DFT results

We ran DD-PBE0 on HSE06 geometries on Ta_Si in silicon-I (spin-1/2 center with net charge 0 and nearly D2d geometry) and found that its combined contribution of all silicon atoms to the net spin magnetisation is 0.36 electrons and its combined contribution of all tantalum atoms to the net spin magnetisation is 0.65 electrons.